{"formula": "rhombohedral HgB2TiO6", "sg": "R-3", "case": "-1.5% biaxial strain in the (0001) plane", "xc": "GGA-PBE", "theoretical minimum direct band gap [eV]": 2.373}
{"formula": "monoclinic HfTi3O8", "sg": "P2", "case": "+1% uniaxial strain along [001]", "xc": "GGA-PBEsol", "d_max from O to its first coordination shell [Å]": 2.151, "average Poisson strain [%]": -0.309}